4H-silicon carbide, oxygen at the carbon position paired with arsenic at the silicon position, in its lowest form at each charge | DFT-r2SCAN (remark: the pair may not be bound; not checked against measurements) | defect relaxation volume in charge state +3 at E_F = E_VBM 2.4 Å3 | relaxation volume in charge state +3 with the Fermi level at the conduction band minimum 3.5 Å3 | ∂E^f/∂ε_biax, (001) plane, tensile ε > 0, q = +3, E_F = VBM -117 meV/% | rate of change of formation energy with axial tensile strain, stress applied along [100] only, charge +3, electron chemical potential at the valence band maximum -47 meV/%